With GGA-PBEsol, we obtain for IrCoPtSi<sub>6</sub> [P3m1, No. 156] (at 4.5 GPa) a volume of 14.2 Å³/atom.
Calculations on SbNbS<sub>4</sub> [P-6m2, No. 187] ((0001) biaxial strain, ε = +2%) with PBE+D3(BJ) yield a volume of 20.7 Å³/atom.